Formula & Symmetry & System & Functional & Remark & Result \\
\hline
Na2BiSbO6 & R3 & - & DFT-r2SCAN & - & hole mass (harmonic mean over directions) 4.350 m_e \\
PbSnI6 & R3 & -2.4% uniaxial strain along [11-20], other dimensions held & rev-vdW-DF2 & - & hole mass (harmonic mean over directions) 0.873 m_e; energy relative to the unstrained cell 1.621 meV/atom; uniaxial stress, positive in tension -0.526 GPa \\
TlYS2 & R-3m & - & DFT-PBE & - & hole mass (harmonic mean over directions) 0.343 m_e \\
BiGe$_{2}$SbTe$_{5}$ & No. 160 & - & r²SCAN+rVV10 & doubtful: the gap is so narrow that the bands may be inverted & hole mass (harmonic mean over directions) 0.515 m_e \\